## ordered SnPtS3.5Te0.5 in #8, +5.4% [001]/[010] shear strain
PBEsol results
remark: without LO-TO splitting
highest optical phonon frequency at Γ: 334 cm-1